Calculated properties

* orthorhombic CuHf2Si4 (001) surface (Cmcm, No. 63), 7.3 Å film: BEEF-vdW density of electronic states g(E) within roughly 0.2 eV on either side of the Fermi level 0.458 states/eV per atom
* Ag2Zn2Sn (P4/mbm): r2SCAN meta-GGA cell volume per atom 18.2 Å3/atom
* tetragonal OsCs3O4 (I4/mmm, No. 139), neutral vacant cesium site (Va_Cs) (4-fold site), 32-atom cell: WC density of electronic states g(E) within roughly 0.4 eV on either side of the Fermi level 0.483 states/eV per atom, DOS spin polarization near E_F 35.94 %, net spin magnetisation per cell 2.805 μ_B, maximum atom-resolved spin moment 0.520 μ_B
* monoclinic Mo3Ta4 (100) surface (C2/m, No. 12), 10.1 Å film: r2SCAN meta-GGA mean nearest-neighbor separation 2.703 angstrom, slab thickness d between the centres of the outermost atoms 8.999 angstrom, shortest nearest-neighbor distance 2.634 angstrom